We ran LDA on cubic La7Zr [#225] and found that its near-Fermi-level density of states (DOS, window half-width ≈ 0.4 eV) is 1.653 states/eV per atom.
We ran HSE06 on a (010)-oriented film of TiPd (about 11 Å thick (on the ordered crystal's own axes), with Ni for the outermost Pd) and found that its computed band gap E_g is 0.00 eV.
When a neutral C vacancy (next to 4 Sc and 2 Ta) in ScTaC2 [Pmmn] (32-atom cell) is calculated with PBEsol, the near-Fermi-level density of states (DOS, window half-width ≈ 0.4 eV) is 0.217 states/eV per atom.
When the (010) surface plane of orthorhombic Sc2In2GaN5 [#71] (6.8 Å film) is calculated with r²SCAN, the electron affinity is 3.27 eV.
When monoclinic Zr3TiCo2Ni2Ge4 [#6] is calculated with r²SCAN, the crystal density is 7.813 g/cm³, the mean distance to the closest neighbouring atom is 2.487 Å, the a-axis length is 6.490 Å, the cell length b is 3.844 Å, the c is 7.218 Å and the angle β between the conventional lattice vectors a and c is 90.24 deg.
When the (100) surface plane of orthorhombic Hf2Ga2Al [#43] (4.7 Å film) is calculated with HSE06, the computed band gap E_g is 0.00 eV.
We ran LDA on the (311) surface plane of L12 NbRh3 (7.0 Å film) and found that its computed band gap E_g is 0.00 eV.
When Cu2Sn3 [R-3c] is calculated with PBEsol, the V/N is 20.6 Å³ per atom.
We ran SCAN on an isolated sheet of monoclinic In2Ga2S3Se [#8] (1 layer) (remark: doubtful) and found that its ionization energy is 6.45 eV.
When the (010) surface plane of monoclinic K2CdSbH [#11] (4.8 Å film) is calculated with PBEsol, the electron affinity is 1.49 eV.
When I substituting for Te in Sc4CuTe [P21/m] (1 in 4) is calculated with MGGAC, the near-Fermi-level density of states (DOS, window half-width ≈ 0.4 eV) is 0.853 states/eV per atom.
When neutral Va_Pt (11-fold site) in hexagonal Pt2Zn3Sn2 [#194] (42-atom cell, from the pure elements) is calculated with WC (remark: doubtful: it includes the strain energy of another functional's geometry), the defect formation energy is 2.33 eV.
When a sheet of MnSbTe [P3m1] (3 layers) is calculated with r²SCAN+rVV10, the computed band gap E_g is 0.00 eV.
We ran CAM-B3LYP on S substituting for Te (site 2 of 2) in Cd2Hg2SeTe3 [Amm2] (1 in 12) and found that its computed largest gap near E_F is 2.712 eV and its computed HOMO-LUMO energy gap ΔE_HL is 2.712 eV.
Experimentally, CuGaSnSe4 (tetragonal) has a band gap of 1.42 eV. When tetragonal CuGaSnSe4 [#82] is calculated with DD-RSH-CAM, the computed largest gap near E_F is 1.744 eV and the computed HOMO-LUMO energy gap ΔE_HL is 1.744 eV.
When the (11-20) surface plane of trigonal HgZn2S2Se [#156] (7.9 Å film) is calculated with SCAN+rVV10, the electron affinity is 4.30 eV.
When the (010) surface of Mg2Cd3Se2Te3 [Cm] (8.9 Å film) is calculated with HSE06, the computed direct gap E_g,dir is 2.648 eV.
When an isolated sheet of rhombohedral UO2F2 [#166] (1 layer) is calculated with rVV10+SOC, the harmonic average of the effective mass of holes over crystal directions is 3.777 m_e.
We ran HISS on neutral Va_In in a sheet of InCrS3 (20-atom cell) (remark: doubtful) and found that its electron affinity is 6.66 eV.
We ran r²SCAN+D3(BJ) on an isolated sheet of rhombohedral HfSn2Se6 [#148] (1 layer) and found that its cleavage energy is 0.29 J m⁻².
When tetragonal TaIr2RuSi2 [#107] is calculated with MACE-MPA-0 (machine-learned potential), the enthalpy of formation is -0.61 eV/atom.
When Cd substituting for Mg (next to 12 Mg) in Mg7Sb [Fm-3m] (1 in 28) is calculated with MS2, the near-Fermi-level density of states (DOS, window half-width ≈ 0.4 eV) is 0.368 states/eV per atom.
When monoclinic Ga4Al4N7As [#8] is calculated with LDA, the near-Fermi-level density of states (DOS, window half-width ≈ 0.4 eV) is 0.038 states/eV per atom.
When tetragonal LaYMg4Cd2 [#123] is calculated with SevenNet-0 (machine-learned potential), the V/N is 24.1 Å³ per atom.
We ran rev-vdW-DF2 on the (110) surface plane of tetragonal SrHN [#107] (13.2 Å film) (remark: doubtful: it includes the strain energy of another functional's geometry) and found that its γ_surf is 0.34 J m⁻².
We ran HSE03 on Ag_Pd in orthorhombic Sc5Pd4Si6 [#71] (12.5% Ag) (remark: doubtful: the average over energy may be far from the value at the Fermi level itself, and can even change the other way) and found that its near-Fermi-level density of states (DOS, window half-width ≈ 0.4 eV) is 0.244 states/eV per atom.
We ran HSE06 on the (010) surface plane of orthorhombic SrAg2GaSn [#44] (9.0 Å film) and found that its near-Fermi-level density of states (DOS, window half-width ≈ 0.2 eV) is 0.465 states/eV per atom.
We ran PBEsol on A15 Nb3Ga and found that its near-Fermi-level density of states (DOS, window half-width ≈ 0.4 eV) is 1.246 states/eV per atom.
When the (010) surface plane of monoclinic CoMnS3 [#11] (6.5 Å film) is calculated with r²SCAN, the near-Fermi-level density of states (DOS, window half-width ≈ 0.2 eV) is 0.320 states/eV per atom, the spin polarization near E_F is 86.14 % and the highest spin moment of any atom is 3.603 μ_B.
We ran r²SCAN+rVV10 on monoclinic MoBr2Cl2 [#12] and found that its V/N is 25.1 Å³ per atom.
When Ga_In (6-fold site) in hexagonal In7Sn3 [#186] (1 in 28) is calculated with HSE06, the near-Fermi-level density of states (DOS, window half-width ≈ 0.4 eV) is 0.448 states/eV per atom.
When the (11-20) surface plane of rhombohedral Sc2SbTe [#160] (6.0 Å film) is calculated with LDA, the near-Fermi-level density of states (DOS, window half-width ≈ 0.2 eV) is 0.735 states/eV per atom.